gas-phase reaction [Ba(OMe)2]2 → 2 Ba(OMe)2; a collision-limit estimate on ωB97M-V//PBE0-D3(BJ) (remark: not checked against measurements); log₁₀ of the upper-bound high-pressure-limit rate coefficient in s⁻¹ at 200 °C: -2.3; log₁₀ of the upper-bound high-pressure-limit rate coefficient in s⁻¹ at 300 °C: 1.7; log₁₀ of the upper-bound high-pressure-limit rate coefficient in s⁻¹ at 400 °C: 4.5